Relaxed structures from a DFT study of Ru at the coincidence interface of Ir(111) with TiN(001)

They can include metastable forms and reference structures, such as a clean host or a free molecule. Learned potentials proposed many of the starting structures, and made any amorphous part.

A periodic cell (Ir95N44RuTi44), relaxed in r2SCAN with the first 38 atoms held:
184
Lattice="-2.7187 9.4178 0 -10.8748 0 0 0.2571 1.3973 22.3014" pbc="T T T"
N -5.937 3.401 18.472
N -7.629 5.966 18.516
N -6.96 10.257 18.512
N -11.836 6.86 18.606
N -2.69 9.404 18.612
N -8.371 1.734 18.723
N -9.361 8.602 18.7
Ti -6.284 1.342 18.767
Ti -10.405 1.964 18.813
N -1.811 2.458 18.809
Ti -3.92 2.897 18.772
Ti -7.946 3.894 18.773
N -10.057 4.355 18.791
Ti -1.383 4.905 18.84
N -3.48 5.051 18.765
Ti -5.589 5.459 18.767
Ti -9.641 6.406 18.839
Ti -3.129 7.415 18.84
N -5.197 7.61 18.753
Ti -7.311 8.134 18.844
Ti -11.398 8.884 18.81
Ti -4.929 9.83 18.854
Ir -3.888 4.589 20.838
Ir -7.953 2.192 20.867
Ir -2.466 2.212 20.887
Ir -9.377 4.56 20.905
Ir -5.247 6.966 20.889
Ir -9.305 9.245 20.907
Ir -5.199 2.216 21.119
Ir -6.604 4.586 21.119
Ir -7.972 6.931 21.127
Ir -6.56 9.273 21.144
Ir -10.712 6.916 21.18
Ir -2.5 6.92 21.243
Ir -12.048 9.262 21.243
Ir -3.856 9.263 21.194
Ir -10.679 2.202 21.27
Ir -1.155 4.558 21.277
Ir -9.619 9.414 0.935
Ir -8.268 2.353 0.951
Ir -5.511 2.383 0.982
Ir -2.814 2.361 1.042
Ir -9.617 4.711 1.038
Ir -6.87 4.726 0.995
Ir -4.179 4.731 1.009
Ir -8.251 7.071 1.014
Ir -5.517 7.097 1.043
Ir -6.872 9.464 1.008
Ir -10.94 2.374 1.127
Ir -1.428 4.71 1.141
Ir -10.955 7.092 1.089
Ir -2.789 7.062 1.134
Ir -12.308 9.449 1.109
Ir -4.161 9.429 1.093
Ir -6.886 1.583 3.209
Ir -4.188 1.585 3.236
Ir -8.232 3.935 3.222
Ir -5.535 3.937 3.21
Ir -6.892 6.293 3.216
Ir -8.251 8.653 3.207
Ir -9.572 1.595 3.299
Ir -1.446 1.581 3.267
Ir -10.931 3.946 3.308
Ir -2.823 3.929 3.261
Ir -12.295 6.293 3.298
Ir -9.588 6.299 3.266
Ir -4.186 6.283 3.259
Ir -5.545 8.647 3.253
Ir -2.788 8.647 3.282
Ir -10.941 8.655 3.274
Ir -2.813 0.8 5.434
Ir -4.187 3.153 5.449
Ir -2.797 5.504 5.444
Ir -4.162 7.857 5.433
Ir -10.943 0.809 5.475
Ir -8.23 0.81 5.535
Ir -5.556 0.811 5.467
Ir -9.576 3.159 5.532
Ir -6.905 3.15 5.486
Ir -1.437 3.159 5.46
Ir -10.938 5.52 5.53
Ir -8.252 5.502 5.496
Ir -5.554 5.505 5.452
Ir -12.3 7.875 5.504
Ir -9.603 7.868 5.513
Ir -6.916 7.869 5.457
Ir -2.805 2.365 7.62
Ir -4.17 4.73 7.614
Ir -5.538 7.098 7.61
Ir -2.812 7.07 7.635
Ir -4.169 9.421 7.616
Ir -6.902 9.46 7.621
Ir -10.951 2.376 7.659
Ir -5.548 2.386 7.679
Ir -6.901 4.707 7.695
Ir -1.446 4.727 7.653
Ir -8.251 7.062 7.712
Ir -12.312 9.446 7.712
Ru -8.216 2.368 7.816
Ir -9.569 4.725 7.814
Ir -10.952 7.1 7.802
Ir -9.608 9.441 7.776
Ir -4.15 1.566 9.829
Ir -1.443 1.578 9.833
Ir -5.487 3.946 9.85
Ir -2.796 3.932 9.834
Ir -4.189 6.289 9.822
Ir -5.565 8.635 9.812
Ir -9.649 1.556 9.898
Ir -11.025 3.9 9.872
Ir -6.859 6.294 9.863
Ir -1.534 6.266 9.869
Ir -8.23 8.637 9.905
Ir -2.879 8.641 9.854
Ir -6.834 1.547 10.157
Ir -8.255 3.905 10.213
Ir -9.646 6.28 10.243
Ir -11.053 8.643 10.181
Ti -1.737 2.674 12.136
Ti -3.435 5.128 12.106
Ti -5.127 7.571 12.116
Ti -6.804 10.097 12.244
N -6.326 1.286 12.323
Ti -8.46 1.728 12.274
Ti -5.846 3.331 12.275
Ti -10.187 4.252 12.279
Ti -7.618 5.979 12.286
Ti -11.918 6.87 12.296
Ti -9.364 8.556 12.266
N -11.467 8.954 12.33
Ti -2.792 9.545 12.271
N -8.046 3.848 12.362
N -9.742 6.401 12.371
N -7.226 8.055 12.519
N -4.799 9.819 12.539
N -10.554 2.193 12.557
N -3.809 3.003 12.553
N -1.374 4.707 12.597
N -5.511 5.537 12.557
N -3.081 7.224 12.572
Ti -6.306 1.265 14.438
N -8.406 1.704 14.446
N -5.922 3.401 14.429
N -7.647 5.962 14.445
N -9.382 8.549 14.433
N -6.903 10.247 14.432
Ti -10.525 2.122 14.536
Ti -3.761 2.944 14.469
Ti -8.058 3.851 14.457
N -10.132 4.286 14.521
Ti -1.355 4.737 14.538
Ti -5.516 5.506 14.473
Ti -9.756 6.412 14.464
N -11.857 6.841 14.473
Ti -3.09 7.305 14.497
Ti -7.261 8.105 14.465
Ti -11.49 8.97 14.475
N -2.709 9.411 14.466
Ti -4.803 9.833 14.496
N -1.731 2.55 14.584
N -3.445 5.111 14.589
N -5.166 7.679 14.55
Ti -5.924 3.375 16.538
N -6.306 1.271 16.571
Ti -8.39 1.694 16.575
N -3.818 2.975 16.634
N -8.035 3.835 16.579
N -5.537 5.55 16.632
Ti -7.662 6.026 16.576
N -9.742 6.424 16.605
Ti -11.824 6.877 16.61
N -7.278 8.111 16.631
Ti -9.371 8.587 16.565
N -11.467 8.987 16.61
Ti -2.725 9.407 16.62
Ti -6.913 10.201 16.578
N -10.506 2.146 16.698
Ti -1.722 2.56 16.744
Ti -10.132 4.253 16.681
N -1.345 4.682 16.721
Ti -3.445 5.131 16.688
N -3.091 7.256 16.68
Ti -5.183 7.666 16.66
N -4.819 9.81 16.67

A slab (Ir95N44RuTi44), relaxed in r2SCAN with the first 38 atoms held:
184
Lattice="-2.7187 9.4178 0 -10.8748 0 0 0 0 32.82" pbc="T T F"
N -5.937 3.401 12.62
N -4.242 0.839 12.66
N -7.629 5.966 12.664
N -11.836 6.86 12.755
N -9.361 8.602 12.848
N -13.565 9.404 12.761
Ti -6.284 1.342 12.916
N -8.371 1.734 12.872
Ti -3.92 2.897 12.92
Ti -7.946 3.894 12.921
N -10.057 4.355 12.94
N -3.48 5.051 12.913
Ti -5.589 5.459 12.915
N -5.197 7.61 12.901
Ti -2.211 0.412 13.002
Ti -10.405 1.964 12.961
N -1.811 2.458 12.957
Ti -12.258 4.905 12.988
Ti -9.641 6.406 12.987
Ti -3.129 7.415 12.988
Ti -7.311 8.134 12.992
Ti -11.398 8.884 12.959
Ir -7.953 2.192 15.015
Ir -2.466 2.212 15.036
Ir -3.888 4.589 14.987
Ir -5.247 6.966 15.037
Ir -9.377 4.56 15.053
Ir -9.305 9.245 15.056
Ir -5.199 2.216 15.267
Ir -6.604 4.586 15.267
Ir -10.712 6.916 15.329
Ir -7.972 6.931 15.275
Ir -6.56 9.273 15.293
Ir -3.856 9.263 15.343
Ir -10.679 2.202 15.418
Ir -12.03 4.558 15.425
Ir -2.5 6.92 15.391
Ir -12.048 9.262 15.391
N -2.088 0.415 6.53
N -6.297 1.271 6.502
N -10.503 2.132 6.549
N -3.811 2.981 6.518
N -8.036 3.839 6.512
N -5.548 5.547 6.509
N -9.762 6.403 6.523
N -3.08 7.259 6.537
N -7.281 8.116 6.506
N -11.49 8.978 6.527
Ti -5.922 3.411 6.643
N -12.224 4.69 6.553
Ti -4.182 0.846 6.652
Ti -8.407 1.704 6.686
Ti -1.715 2.558 6.711
Ti -10.138 4.263 6.707
Ti -3.44 5.114 6.699
Ti -7.663 5.971 6.651
Ti -11.86 6.83 6.688
Ti -5.176 7.681 6.683
Ti -9.389 8.55 6.672
Ti -13.588 9.408 6.689
N -4.194 0.84 8.61
Ti -6.3 1.263 8.638
N -5.923 3.409 8.592
Ti -8.031 3.842 8.649
Ti -5.546 5.555 8.647
N -7.653 5.978 8.611
N -11.857 6.835 8.649
Ti -7.281 8.116 8.64
N -9.383 8.545 8.644
Ti -2.094 0.406 8.669
N -8.401 1.698 8.658
Ti -10.503 2.127 8.705
N -1.72 2.551 8.704
Ti -3.816 2.978 8.655
N -10.131 4.268 8.693
Ti -12.227 4.691 8.708
N -3.448 5.122 8.682
Ti -9.753 6.413 8.663
Ti -3.084 7.264 8.682
N -5.182 7.692 8.663
Ti -11.485 8.974 8.673
N -13.586 9.402 8.651
Ti -4.19 0.825 10.708
Ti -8.388 1.711 10.732
Ti -5.922 3.411 10.676
Ti -7.657 5.993 10.711
Ti -11.843 6.85 10.745
Ti -9.367 8.563 10.72
Ti -2.725 9.398 10.749
N -2.1 0.4 10.815
N -6.307 1.268 10.756
N -10.501 2.133 10.847
Ti -1.731 2.544 10.841
N -3.815 2.977 10.778
N -8.037 3.838 10.771
Ti -10.124 4.278 10.811
Ti -3.45 5.106 10.776
N -5.542 5.548 10.769
N -9.746 6.417 10.8
N -3.092 7.261 10.819
Ti -5.193 7.666 10.752
N -7.281 8.115 10.782
N -11.47 8.981 10.799
N -12.223 4.69 10.859
Ir -6.645 1.391 17.388
Ir -8.014 3.748 17.4
Ir -5.254 3.78 17.437
Ir -3.896 1.444 17.459
Ir -1.194 1.411 17.538
Ir -2.562 3.76 17.488
Ir -9.366 6.104 17.482
Ir -6.612 6.12 17.451
Ir -3.925 6.13 17.464
Ir -10.704 8.485 17.534
Ir -7.992 8.465 17.47
Ir -5.26 8.495 17.497
Ir -9.337 1.423 17.554
Ir -10.69 3.767 17.575
Ir -12.053 6.107 17.587
Ir -2.541 8.46 17.58
Ir -10.7 0.627 19.725
Ir -7.97 0.633 19.714
Ir -5.267 0.633 19.657
Ir -2.561 0.632 19.709
Ir -9.326 2.986 19.738
Ir -6.625 2.98 19.653
Ir -3.92 2.986 19.694
Ir -1.196 2.983 19.718
Ir -10.686 5.335 19.75
Ir -7.975 5.332 19.66
Ir -5.274 5.333 19.681
Ir -2.57 5.334 19.71
Ir -12.05 7.689 19.743
Ir -9.333 7.691 19.701
Ir -6.627 7.694 19.677
Ir -3.925 7.686 19.717
Ir -10.703 2.212 21.946
Ir -7.977 2.202 21.933
Ir -5.27 2.202 21.922
Ir -2.549 2.2 21.924
Ir -6.625 4.549 21.926
Ir -12.058 4.552 21.948
Ir -9.342 4.55 21.946
Ir -3.911 4.553 21.926
Ir -10.697 6.906 21.948
Ir -7.983 6.899 21.931
Ir -5.273 6.905 21.92
Ir -2.545 6.903 21.938
Ir -12.06 9.268 21.941
Ir -9.336 9.261 21.927
Ir -6.63 9.264 21.921
Ir -3.907 9.261 21.93
Ir -9.348 1.425 24.141
Ir -6.626 1.412 24.136
Ir -3.909 1.413 24.131
Ir -1.186 1.424 24.131
Ir -7.993 3.768 24.144
Ir -5.269 3.764 24.137
Ir -2.54 3.764 24.137
Ir -12.059 6.112 24.144
Ir -9.347 6.109 24.147
Ir -6.628 6.115 24.134
Ir -3.91 6.119 24.137
Ir -10.697 8.472 24.141
Ir -7.983 8.477 24.133
Ir -5.274 8.469 24.13
Ir -2.552 8.483 24.132
Ru -10.703 3.767 24.154
Ir -10.708 0.629 26.304
Ir -7.984 0.626 26.308
Ir -5.268 0.621 26.307
Ir -2.551 0.626 26.299
Ir -9.355 2.986 26.306
Ir -6.626 2.976 26.311
Ir -3.913 2.976 26.304
Ir -1.183 2.986 26.301
Ir -10.707 5.325 26.304
Ir -7.988 5.332 26.314
Ir -5.269 5.328 26.306
Ir -2.548 5.336 26.307
Ir -12.066 7.694 26.302
Ir -9.343 7.692 26.31
Ir -6.629 7.683 26.305
Ir -3.91 7.693 26.301

A slab (Ir95N44RuTi44), relaxed in r2SCAN with the first 38 atoms held:
184
Lattice="-2.7187 9.4178 0 -10.8748 0 0 0 0 32.82" pbc="T T F"
N -5.937 3.401 12.62
N -4.242 0.839 12.66
N -7.629 5.966 12.664
N -11.836 6.86 12.755
N -9.361 8.602 12.848
N -13.565 9.404 12.761
Ti -6.284 1.342 12.916
N -8.371 1.734 12.872
Ti -3.92 2.897 12.92
Ti -7.946 3.894 12.921
N -10.057 4.355 12.94
N -3.48 5.051 12.913
Ti -5.589 5.459 12.915
N -5.197 7.61 12.901
Ti -2.211 0.412 13.002
Ti -10.405 1.964 12.961
N -1.811 2.458 12.957
Ti -12.258 4.905 12.988
Ti -9.641 6.406 12.987
Ti -3.129 7.415 12.988
Ti -7.311 8.134 12.992
Ti -11.398 8.884 12.959
Ir -7.953 2.192 15.015
Ir -2.466 2.212 15.036
Ir -3.888 4.589 14.987
Ir -5.247 6.966 15.037
Ir -9.377 4.56 15.053
Ir -9.305 9.245 15.056
Ir -5.199 2.216 15.267
Ir -6.604 4.586 15.267
Ir -10.712 6.916 15.329
Ir -7.972 6.931 15.275
Ir -6.56 9.273 15.293
Ir -3.856 9.263 15.343
Ir -10.679 2.202 15.418
Ir -12.03 4.558 15.425
Ir -2.5 6.92 15.391
Ir -12.048 9.262 15.391
N -2.087 0.415 6.53
N -6.296 1.272 6.501
N -10.503 2.132 6.549
N -3.811 2.981 6.518
N -8.035 3.84 6.512
N -5.548 5.547 6.509
N -9.761 6.404 6.523
N -3.08 7.259 6.537
N -7.281 8.117 6.506
N -11.49 8.978 6.527
Ti -5.922 3.411 6.643
N -12.224 4.69 6.553
Ti -4.182 0.847 6.652
Ti -8.407 1.703 6.686
Ti -1.714 2.558 6.711
Ti -10.137 4.264 6.707
Ti -3.44 5.115 6.699
Ti -7.662 5.971 6.651
Ti -11.859 6.831 6.688
Ti -5.176 7.682 6.683
Ti -9.388 8.55 6.672
Ti -13.587 9.407 6.689
N -4.193 0.84 8.61
Ti -6.3 1.264 8.638
N -5.923 3.409 8.592
Ti -8.03 3.842 8.649
Ti -5.545 5.555 8.646
N -7.653 5.978 8.61
N -11.856 6.835 8.649
Ti -7.28 8.117 8.64
N -9.383 8.545 8.644
Ti -2.094 0.407 8.669
N -8.4 1.698 8.658
Ti -10.503 2.128 8.705
N -1.72 2.551 8.704
Ti -3.815 2.979 8.654
N -10.13 4.268 8.693
Ti -12.226 4.691 8.708
N -3.447 5.123 8.681
Ti -9.753 6.413 8.663
Ti -3.084 7.264 8.682
N -5.182 7.692 8.663
Ti -11.484 8.975 8.674
N -13.586 9.402 8.651
Ti -4.189 0.825 10.709
Ti -8.388 1.712 10.732
Ti -5.922 3.411 10.676
Ti -7.658 5.993 10.711
Ti -11.842 6.85 10.745
Ti -9.366 8.564 10.72
Ti -2.725 9.399 10.749
N -2.1 0.4 10.815
N -6.306 1.268 10.756
N -10.501 2.134 10.847
Ti -1.73 2.544 10.841
N -3.815 2.977 10.778
N -8.036 3.838 10.771
Ti -10.124 4.278 10.81
Ti -3.45 5.106 10.775
N -5.542 5.548 10.769
N -9.746 6.417 10.8
N -3.092 7.262 10.819
Ti -5.193 7.666 10.751
N -7.281 8.116 10.782
N -11.47 8.981 10.799
N -12.222 4.689 10.858
Ir -6.648 1.389 17.387
Ir -8.017 3.747 17.399
Ir -5.258 3.778 17.437
Ir -3.901 1.442 17.459
Ir -1.198 1.408 17.541
Ir -2.567 3.759 17.487
Ir -9.369 6.103 17.484
Ir -6.617 6.118 17.451
Ir -3.929 6.128 17.462
Ir -10.707 8.482 17.535
Ir -7.996 8.464 17.47
Ir -5.264 8.492 17.496
Ir -9.341 1.422 17.557
Ir -10.695 3.767 17.576
Ir -12.058 6.106 17.589
Ir -2.544 8.457 17.58
Ir -10.707 0.628 19.727
Ir -7.974 0.629 19.716
Ir -5.273 0.63 19.659
Ir -2.566 0.63 19.707
Ir -9.33 2.981 19.735
Ir -6.63 2.977 19.652
Ir -3.927 2.984 19.694
Ir -1.204 2.98 19.718
Ir -7.983 5.329 19.667
Ir -5.279 5.331 19.681
Ir -2.573 5.33 19.715
Ir -12.055 7.687 19.744
Ir -9.338 7.689 19.705
Ir -6.633 7.691 19.677
Ir -3.931 7.684 19.715
Ir -10.691 5.336 19.751
Ir -10.711 2.201 21.94
Ir -7.982 2.197 21.934
Ir -5.278 2.198 21.923
Ir -2.559 2.196 21.924
Ir -9.341 4.549 21.935
Ir -6.631 4.546 21.928
Ir -12.071 4.555 21.942
Ir -3.921 4.551 21.926
Ir -7.99 6.899 21.936
Ir -5.282 6.904 21.921
Ir -2.553 6.901 21.937
Ir -12.068 9.266 21.935
Ir -9.342 9.256 21.932
Ir -6.637 9.263 21.916
Ir -3.915 9.256 21.93
Ir -10.702 6.907 21.953
Ir -9.351 1.41 24.142
Ir -6.632 1.408 24.141
Ir -3.921 1.407 24.13
Ir -1.201 1.409 24.134
Ir -10.71 3.765 24.139
Ir -7.991 3.763 24.144
Ir -5.278 3.76 24.144
Ir -2.562 3.763 24.139
Ir -12.074 6.12 24.149
Ir -6.634 6.114 24.139
Ir -3.922 6.118 24.139
Ir -5.283 8.472 24.129
Ir -2.557 8.475 24.131
Ir -9.349 6.123 24.169
Ir -10.702 8.471 24.165
Ir -8 8.467 24.158
Ir -10.715 0.623 26.305
Ir -7.99 0.624 26.313
Ir -5.283 0.617 26.311
Ir -2.561 0.623 26.304
Ir -9.357 2.986 26.315
Ir -6.634 2.967 26.319
Ir -3.918 2.979 26.31
Ir -1.203 2.973 26.307
Ir -10.714 5.336 26.311
Ir -7.994 5.334 26.316
Ir -5.279 5.329 26.312
Ir -2.559 5.333 26.312
Ir -12.075 7.685 26.308
Ru -9.351 7.688 26.293
Ir -6.638 7.68 26.308
Ir -3.92 7.69 26.306

A slab (Ir96N44RuTi44), relaxed in r2SCAN with the first 38 atoms held:
185
Lattice="-2.7187 9.4178 0 -10.8748 0 0 0 0 32.82" pbc="T T F"
N -5.937 3.401 12.62
N -4.242 0.839 12.66
N -7.629 5.966 12.664
N -11.836 6.86 12.755
N -9.361 8.602 12.848
N -13.565 9.404 12.761
Ti -6.284 1.342 12.916
N -8.371 1.734 12.872
Ti -3.92 2.897 12.92
Ti -7.946 3.894 12.921
N -10.057 4.355 12.94
N -3.48 5.051 12.913
Ti -5.589 5.459 12.915
N -5.197 7.61 12.901
Ti -2.211 0.412 13.002
Ti -10.405 1.964 12.961
N -1.811 2.458 12.957
Ti -12.258 4.905 12.988
Ti -9.641 6.406 12.987
Ti -3.129 7.415 12.988
Ti -7.311 8.134 12.992
Ti -11.398 8.884 12.959
Ir -7.953 2.192 15.015
Ir -2.466 2.212 15.036
Ir -3.888 4.589 14.987
Ir -5.247 6.966 15.037
Ir -9.377 4.56 15.053
Ir -9.305 9.245 15.056
Ir -5.199 2.216 15.267
Ir -6.604 4.586 15.267
Ir -10.712 6.916 15.329
Ir -7.972 6.931 15.275
Ir -6.56 9.273 15.293
Ir -3.856 9.263 15.343
Ir -10.679 2.202 15.418
Ir -12.03 4.558 15.425
Ir -2.5 6.92 15.391
Ir -12.048 9.262 15.391
Ru -3.808 3.636 4.885
N -2.08 0.406 6.532
N -6.303 1.259 6.511
N -10.505 2.137 6.542
N -8.015 3.829 6.513
Ti -3.433 5.168 6.492
N -9.766 6.407 6.529
N -3.076 7.271 6.535
N -7.287 8.103 6.505
N -11.489 8.984 6.53
Ti -1.682 2.518 6.645
N -3.809 2.869 6.644
Ti -5.96 3.385 6.56
N -12.184 4.723 6.587
N -5.592 5.63 6.554
Ti -4.184 0.762 6.655
Ti -8.42 1.683 6.688
Ti -10.125 4.285 6.709
Ti -7.655 6.012 6.662
Ti -11.835 6.847 6.69
Ti -5.177 7.687 6.694
Ti -9.403 8.551 6.682
Ti -13.587 9.406 6.688
N -4.194 0.826 8.616
Ti -6.294 1.296 8.638
Ti -3.81 2.981 8.624
N -5.924 3.407 8.575
Ti -8.034 3.851 8.649
Ti -5.509 5.503 8.634
N -7.651 5.98 8.616
N -9.387 8.547 8.65
N -13.584 9.405 8.649
Ti -2.088 0.428 8.673
N -8.4 1.697 8.658
Ti -10.497 2.137 8.705
N -1.716 2.551 8.682
N -10.135 4.27 8.691
Ti -1.383 4.685 8.69
N -3.446 5.122 8.673
Ti -9.762 6.401 8.673
N -11.856 6.836 8.651
Ti -3.08 7.257 8.684
N -5.181 7.688 8.667
Ti -7.283 8.116 8.652
Ti -11.49 8.971 8.683
Ti -4.189 0.809 10.706
Ti -8.393 1.708 10.729
Ti -5.935 3.41 10.686
Ti -7.652 5.999 10.709
Ti -11.847 6.851 10.744
Ti -5.188 7.664 10.749
Ti -9.369 8.559 10.721
Ti -2.732 9.398 10.745
N -2.099 0.4 10.819
N -6.308 1.267 10.758
N -10.508 2.137 10.844
N -3.815 2.983 10.762
N -8.029 3.836 10.768
Ti -10.119 4.286 10.803
Ti -3.45 5.117 10.812
N -5.54 5.549 10.765
N -9.747 6.418 10.804
N -3.093 7.25 10.82
N -7.28 8.114 10.789
N -11.471 8.983 10.801
Ti -1.723 2.544 10.859
N -12.226 4.689 10.855
Ir -6.645 1.391 17.389
Ir -8.014 3.748 17.401
Ir -5.255 3.78 17.438
Ir -3.897 1.443 17.459
Ir -1.195 1.411 17.539
Ir -2.564 3.76 17.49
Ir -9.367 6.103 17.483
Ir -6.614 6.12 17.452
Ir -3.927 6.13 17.463
Ir -10.705 8.484 17.534
Ir -7.994 8.465 17.47
Ir -5.261 8.494 17.497
Ir -9.339 1.423 17.555
Ir -10.691 3.766 17.575
Ir -12.055 6.107 17.589
Ir -2.541 8.459 17.581
Ir -10.701 0.629 19.729
Ir -7.971 0.632 19.715
Ir -5.269 0.632 19.657
Ir -2.563 0.631 19.71
Ir -9.326 2.984 19.738
Ir -6.626 2.979 19.653
Ir -3.923 2.985 19.694
Ir -1.199 2.981 19.718
Ir -10.687 5.336 19.75
Ir -7.978 5.331 19.666
Ir -5.275 5.333 19.681
Ir -2.569 5.332 19.715
Ir -12.052 7.689 19.743
Ir -9.334 7.691 19.702
Ir -6.628 7.693 19.676
Ir -3.927 7.686 19.716
Ir -10.706 2.204 21.941
Ir -7.977 2.2 21.934
Ir -5.272 2.201 21.923
Ir -2.554 2.198 21.925
Ir -6.624 4.548 21.927
Ir -12.067 4.555 21.942
Ir -9.336 4.553 21.94
Ir -3.916 4.552 21.927
Ir -10.698 6.908 21.948
Ir -7.983 6.9 21.932
Ir -5.275 6.906 21.921
Ir -2.549 6.903 21.937
Ir -12.061 9.267 21.941
Ir -9.337 9.261 21.927
Ir -6.633 9.263 21.922
Ir -3.91 9.258 21.931
Ir -9.344 1.413 24.144
Ir -6.625 1.41 24.139
Ir -3.915 1.41 24.134
Ir -1.195 1.412 24.134
Ir -10.705 3.767 24.144
Ir -7.983 3.765 24.147
Ir -5.272 3.763 24.143
Ir -2.556 3.766 24.14
Ir -12.067 6.122 24.147
Ir -9.342 6.119 24.15
Ir -6.628 6.116 24.136
Ir -3.916 6.12 24.139
Ir -10.701 8.477 24.145
Ir -7.987 8.473 24.136
Ir -5.275 8.473 24.134
Ir -2.552 8.476 24.136
Ir -10.711 0.627 26.307
Ir -7.987 0.627 26.315
Ir -5.271 0.62 26.313
Ir -2.553 0.626 26.306
Ir -9.348 2.981 26.315
Ir -6.63 2.976 26.318
Ir -3.914 2.977 26.31
Ir -1.195 2.98 26.309
Ir -10.709 5.335 26.313
Ir -7.988 5.333 26.317
Ir -5.271 5.33 26.311
Ir -2.553 5.337 26.311
Ir -12.07 7.691 26.309
Ir -9.345 7.69 26.316
Ir -6.63 7.684 26.309
Ir -3.914 7.692 26.306

A slab (Ir96N44RuTi44), relaxed in r2SCAN with the first 38 atoms held:
185
Lattice="-2.7187 9.4178 0 -10.8748 0 0 0 0 32.82" pbc="T T F"
N -5.937 3.401 12.62
N -4.242 0.839 12.66
N -7.629 5.966 12.664
N -11.836 6.86 12.755
N -9.361 8.602 12.848
N -13.565 9.404 12.761
Ti -6.284 1.342 12.916
N -8.371 1.734 12.872
Ti -3.92 2.897 12.92
Ti -7.946 3.894 12.921
N -10.057 4.355 12.94
N -3.48 5.051 12.913
Ti -5.589 5.459 12.915
N -5.197 7.61 12.901
Ti -2.211 0.412 13.002
Ti -10.405 1.964 12.961
N -1.811 2.458 12.957
Ti -12.258 4.905 12.988
Ti -9.641 6.406 12.987
Ti -3.129 7.415 12.988
Ti -7.311 8.134 12.992
Ti -11.398 8.884 12.959
Ir -7.953 2.192 15.015
Ir -2.466 2.212 15.036
Ir -3.888 4.589 14.987
Ir -5.247 6.966 15.037
Ir -9.377 4.56 15.053
Ir -9.305 9.245 15.056
Ir -5.199 2.216 15.267
Ir -6.604 4.586 15.267
Ir -10.712 6.916 15.329
Ir -7.972 6.931 15.275
Ir -6.56 9.273 15.293
Ir -3.856 9.263 15.343
Ir -10.679 2.202 15.418
Ir -12.03 4.558 15.425
Ir -2.5 6.92 15.391
Ir -12.048 9.262 15.391
Ru -5.516 4.891 4.883
N -2.08 0.431 6.532
N -6.299 1.252 6.5
Ti -5.929 3.332 6.463
N -1.366 4.7 6.55
N -9.755 6.398 6.519
N -3.073 7.272 6.546
N -7.289 8.127 6.508
N -11.491 8.97 6.528
N -10.501 2.128 6.556
N -3.766 2.894 6.562
N -8.082 3.797 6.55
Ti -3.412 5.144 6.603
N -5.55 5.684 6.631
Ti -7.682 6.023 6.593
Ti -4.175 0.833 6.664
Ti -8.437 1.685 6.69
Ti -1.72 2.522 6.72
Ti -10.149 4.246 6.71
Ti -11.848 6.853 6.686
Ti -5.168 7.76 6.689
Ti -9.39 8.549 6.67
Ti -13.576 9.407 6.699
N -4.195 0.839 8.615
Ti -6.304 1.269 8.64
Ti -3.849 3.028 8.639
N -5.923 3.406 8.58
Ti -7.992 3.855 8.627
Ti -5.545 5.55 8.616
N -7.658 5.981 8.595
N -11.858 6.834 8.648
Ti -7.289 8.095 8.646
N -9.385 8.542 8.642
Ti -2.091 0.41 8.683
N -8.403 1.698 8.66
Ti -10.495 2.137 8.715
N -1.725 2.551 8.707
N -10.126 4.266 8.69
Ti -1.358 4.686 8.706
N -3.449 5.128 8.659
Ti -9.764 6.406 8.662
Ti -3.084 7.234 8.684
N -5.18 7.705 8.668
Ti -11.481 8.973 8.682
N -13.582 9.4 8.657
Ti -4.194 0.829 10.707
Ti -8.386 1.708 10.73
Ti -5.924 3.413 10.691
Ti -7.67 5.997 10.718
Ti -11.84 6.853 10.743
Ti -5.196 7.671 10.749
Ti -9.361 8.563 10.715
N -2.101 0.4 10.821
N -6.306 1.277 10.756
N -10.502 2.132 10.85
Ti -1.731 2.54 10.837
N -3.818 2.977 10.773
N -8.034 3.837 10.765
Ti -10.133 4.271 10.803
Ti -3.439 5.101 10.795
N -5.542 5.543 10.755
N -9.742 6.414 10.796
N -3.092 7.261 10.822
N -7.283 8.117 10.786
N -11.47 8.98 10.802
Ti -2.726 9.405 10.75
N -1.354 4.692 10.854
Ir -6.645 1.391 17.388
Ir -8.014 3.748 17.401
Ir -5.254 3.78 17.437
Ir -3.897 1.443 17.46
Ir -1.195 1.411 17.539
Ir -2.563 3.76 17.49
Ir -9.367 6.104 17.483
Ir -6.614 6.12 17.451
Ir -3.926 6.13 17.463
Ir -10.705 8.485 17.534
Ir -7.993 8.466 17.47
Ir -5.26 8.494 17.497
Ir -9.339 1.423 17.555
Ir -10.691 3.767 17.576
Ir -12.055 6.107 17.589
Ir -2.541 8.459 17.58
Ir -10.701 0.629 19.729
Ir -7.97 0.632 19.715
Ir -5.268 0.632 19.658
Ir -2.563 0.631 19.71
Ir -9.325 2.985 19.738
Ir -6.625 2.979 19.653
Ir -3.923 2.985 19.694
Ir -1.199 2.981 19.718
Ir -10.687 5.336 19.75
Ir -7.978 5.331 19.666
Ir -5.275 5.333 19.681
Ir -2.569 5.332 19.715
Ir -12.051 7.69 19.743
Ir -9.333 7.692 19.702
Ir -6.628 7.693 19.676
Ir -3.927 7.686 19.716
Ir -10.705 2.204 21.941
Ir -7.977 2.2 21.934
Ir -5.272 2.201 21.923
Ir -2.554 2.198 21.926
Ir -6.624 4.548 21.927
Ir -12.067 4.556 21.943
Ir -9.336 4.554 21.941
Ir -3.915 4.552 21.927
Ir -10.698 6.908 21.949
Ir -7.983 6.9 21.932
Ir -5.275 6.906 21.921
Ir -2.548 6.903 21.938
Ir -12.061 9.267 21.941
Ir -9.337 9.261 21.927
Ir -6.632 9.264 21.923
Ir -3.909 9.259 21.931
Ir -9.344 1.413 24.145
Ir -6.625 1.41 24.14
Ir -3.915 1.411 24.134
Ir -1.194 1.413 24.134
Ir -10.705 3.767 24.144
Ir -7.982 3.765 24.148
Ir -5.271 3.763 24.143
Ir -2.555 3.766 24.14
Ir -12.067 6.122 24.147
Ir -6.628 6.116 24.137
Ir -3.915 6.12 24.139
Ir -10.701 8.477 24.146
Ir -7.987 8.473 24.137
Ir -5.275 8.473 24.134
Ir -2.552 8.476 24.136
Ir -9.342 6.12 24.15
Ir -10.71 0.627 26.308
Ir -7.987 0.627 26.316
Ir -5.27 0.62 26.313
Ir -2.552 0.627 26.306
Ir -9.347 2.981 26.316
Ir -6.629 2.976 26.318
Ir -3.913 2.977 26.311
Ir -1.194 2.98 26.309
Ir -10.708 5.335 26.313
Ir -7.987 5.333 26.318
Ir -5.271 5.331 26.311
Ir -2.552 5.337 26.312
Ir -12.069 7.691 26.31
Ir -9.345 7.69 26.317
Ir -6.63 7.684 26.31
Ir -3.913 7.692 26.307
